{"formula": "Hg₂SSe(112̄0)", "sg": "#156", "case": "6.4 Å thick", "xc": "PW91", "electron affinity (EA) [eV]": 4.25}
{"formula": "wolframite-type ScTaO₄(010)", "sg": "#13", "case": "5.7 Å thick", "xc": "B3LYP", "computed E_g [eV]": 6.00}